Within transition-state theory on rev-vdW-DF2//r²SCAN+rVV10, the reaction [C2H6N]* + WCl5 → Cl* + [C2H6N]WCl4* at a full inhibitor layer of bis(dimethylamino)dimethylsilane (bound by SiMe2(NMe2)2 → SiC4H12N* + C2H6N*; 1.1 per nm²) on clean TiN(100) (in-plane cell area 1.78 nm², pressure of the gas 10 Pa) (remark: not checked against measurements; from a constrained structure, not a true saddle; its electronic state is in doubt; no saddle was found; with estimated vibrations) is found to have a log10 of the reaction probability per collision (400 °C) of 0.0.
Within transition-state theory on r²SCAN+rVV10, the reaction RuO4 → RuO3* + O* at a full inhibitor layer of butyltrihydroxysilane (bound by Si(nBu)(OH)3 → SiC4H11O3* + ½ H2; 5.1 per nm²) on clean (0001) facet of Ru (in-plane cell area 1.57 nm², pressure of the gas 10 Pa) (remark: not checked against measurements; from a constrained structure, not a true saddle; with estimated vibrations) is found to have a log10 of the reaction probability per collision (250 °C) of 0.0.